First-principles data

Cl-terminated Si(100)-(2×1) (one Cl per dimer atom), one impact of a neutral 25 eV Ne atom, incidence normal to the surface, impact site 0.1 Å from the uppermost Si atom, passing 0.75 Å from Cl sitting 1.9 Å above the top and 0.10 Å from Si sitting at the top, target at 0 K, depths relative to the host's topmost atom, positive down by r2SCAN molecular dynamics (remark: one trajectory, not a mean) -> kinetic energy of the slab (at 202.9 fs) 7.58 eV, kinetic energy of the slab (at 496.9 fs) 5.82 eV
rearranged form of amorphous Si3N4 with F and NH, one impact of a neutral 50 eV Ar atom, incident at 75° from the normal, on a line that passes 1.95 Å from F 0.4 Å below the top and 1.99 Å from H 0.7 Å above the top, slab at 0 K, depths below the host's highest atom, negative above it by r2SCAN molecular dynamics (remark: one trajectory, not a mean; a learned potential made the glass) -> kinetic energy of the slab (at 0.8 fs) 0.00 eV, kinetic energy of the slab (at 5 fs) 0.00 eV, kinetic energy of the slab (at 9.2 fs) 0.00 eV, kinetic energy of the slab (at 13.4 fs) 0.00 eV, kinetic energy of the slab (at 17.6 fs) 0.00 eV, kinetic energy of the slab (at 21.8 fs) 0.00 eV
α-quartz SiO2(0001) with 9.7 geminal silanols per nm², after adding 2.8 HCl per nm², one impact of a neutral 25 eV Ar atom, incident along the normal, on a line that passes 1.88 Å from Cl 2.1 Å above the top and 0.48 Å from H 0.6 Å above the top, slab at 0 K, depths below the host's highest atom, negative above it by r2SCAN molecular dynamics (remark: the total energy wasn't well conserved; one trajectory, not a mean) -> kinetic energy of the slab (at 1.2 fs) 0.00 eV, kinetic energy of the slab (at 7.1 fs) 0.00 eV, kinetic energy of the slab (at 13 fs) 0.01 eV, kinetic energy of the slab (at 19 fs) 0.10 eV, kinetic energy of the slab (at 25.1 fs) 0.76 eV, kinetic energy of the slab (at 31.5 fs) 2.28 eV